First-principles data

NbWPd2Si2(010) surface (No. 11), film thickness 7.4 Å by TM -> density of states within about 0.2 eV of the Fermi level 0.679 states/eV per atom
Zr3GeO8 (I-42m), Fe substituting for Ge, 1 in 4 by HSE06 -> substitution energy 2.46 eV
ordered TiSi0.75Ge0.25 (No. 10) by r2SCAN -> density of states within about 0.4 eV of the Fermi level 0.537 states/eV per atom
Ta3Pd2 (No. 139), neutral missing Ta atom (next to 5 Pd and 9 Ta), 25-atom supercell by r2SCAN -> density of states within about 0.4 eV of the Fermi level 0.743 states/eV per atom
Ti5WGe2Si2(100) surface (No. 65), film thickness 5.3 Å by PBEsol -> density of states within about 0.2 eV of the Fermi level 1.010 states/eV per atom
TiPt3Si3Ge (No. 6), neutral missing Si atom (next to 5 Pt, 2 Si and 1 Ti), pure-element reservoirs, 32-atom supercell by HSE06 (remark: doubtful: it includes the strain energy of another functional's geometry) -> defect formation energy 0.58 eV
ZrTiSe4 (P2/m), Nb substituting for Zr, 1 in 4 by r2SCAN+D3(BJ)-ATM -> substitution energy 1.99 eV
Ba2Al(10-10) surface (No. 189), film thickness 7.6 Å by r2SCAN -> density of states within about 0.2 eV of the Fermi level 1.401 states/eV per atom